Calculated properties

With r2SCAN meta-GGA, we obtain for monoclinic KGeF2Cl in P21/m (remark: doubtful) a conduction-band effective mass of 2.56 mₑ.

Calculations on monoclinic SnPbHgO2Cl2 in Cm with revTPSS yield a conduction-band effective mass of 0.54 mₑ.

With r2SCAN+rVV10, we obtain for rhombohedral CaZrNi2Sb2 in R3m (remark: doubtful: the gap is so narrow that the bands may be inverted) a conduction-band effective mass of 0.49 mₑ.

With r2SCAN meta-GGA, we obtain for trigonal K2Sr2Ge2O7 in P-3 a conduction-band effective mass of 0.46 mₑ.

Calculations on triclinic Bi3Sb3S4Te5 in P1 with rVV10 yield a conduction-band effective mass of 0.15 mₑ.

Calculations on triclinic Re2SSe2Te in P-1 with rVV10 yield a conduction-band effective mass of 1.39 mₑ.

Calculations on trigonal CsHgInCl6 in P312 with HISS yield a conduction-band effective mass of 0.67 mₑ.

Calculations on monoclinic Zr3S2Se4 in C2/m with r2SCAN+D3(BJ) (remark: doubtful) yield a conduction-band effective mass of 0.52 mₑ.

Calculations on GaAl4P4As in Cm with DFT (PBEsol) (remark: doubtful) yield a conduction-band effective mass of 0.32 mₑ.

With DFT (PBEsol), we obtain for monoclinic Sr2SbAsO6 in C2/m a conduction-band effective mass of 0.33 mₑ.

With HSE06 hybrid DFT, we obtain for monoclinic Be2Zn2TeS3 in Cm (remark: doubtful) a conduction-band effective mass of 0.39 mₑ.

With r2SCAN meta-GGA, we obtain for triclinic RbSeS2 in P1 (remark: doubtful: it relaxed to a cell whose proportions differ from the given one's by over 8%) a conduction-band effective mass of 0.73 mₑ.